Simulation summary

* α-cristobalite SiO2(101) with 4.9 single silanols per nm², O atom (in CHNO; bonded to C; accepting 2 H bonds from O) of reacted HNCO (turned into CH2NO2 (with OH from the slab, on Si)), coverage 0.61 per nm²: r²SCAN ΔSCF on r²SCAN+rVV10 geometries (remark: its lab check passed, but had no case like this; other products may be lower) core-level O 1s binding energy (from the vacuum level of the adsorbate-free surface, calibrated to one measured line) 537.86 eV, core-level O 1s binding-energy shift (relative to the substrate's own line) -0.12 eV, initial-state part of the O 1s shift (relative to the substrate's own line) -0.12 eV, final-state (screening) part of the O 1s shift (relative to the substrate's own line) 0.00 eV
* amorphous Al2O3 bearing 7.2 fluorine atoms per square nanometer, O atom (bonded to H and C; donating an H bond to F) of intact adsorbed acetic acid, 0.90 nm⁻² coverage: PBEsol ΔSCF on r²SCAN+rVV10 geometries (remark: its lab check passed, but had no case like this; one small patch, and a learned potential made the glass; the surface is metastable, as it has a lower form) core-level O 1s binding energy (from the vacuum level of the adsorbate-free surface, calibrated to one measured line) 541.06 eV, core-level O 1s binding-energy shift (relative to the substrate's own line) 3.32 eV
* monoclinic HfO2(010) between TiN(001) electrodes, O atom (bonded to 2 Hf at 1.96 to 2.00 Å and 1 Ti at 2.05 Å; 2.9 Å from the defect's centre; 2.0 Å into the monoclinic HfO2(010) from the electrode's outer plane) at O on N's site (in the electrode's outer plane) in a stack: PBEsol ΔSCF on r²SCAN geometries (remark: atoms' shifts narrowly missed their lab check; one small model of the interface; the stack has a lower, rebuilt form; the oxide's binding energies are probably too high) core-level O 1s binding energy (from the Fermi level, calibrated to one measured line) 531.11 eV
* fluorinated monoclinic HfO2(-111), with 18.3 F per nm², O atom (bonded to Ru; one of 3 alike) of intact adsorbed RuO4, coverage 0.76 per nm²: HSE06 ΔSCF on r²SCAN+rVV10 geometries (remark: its lab check passed, but had no case like this; the surface is metastable, as it has a lower form; a bond of the surface opens; less sure, as electrons probably drifted into a level that the hole pulls down) core-level O 1s binding energy (from the vacuum level of the adsorbate-free surface, calibrated to one measured line) 539.31 eV, core-level O 1s binding-energy shift (relative to the substrate's own line) 1.37 eV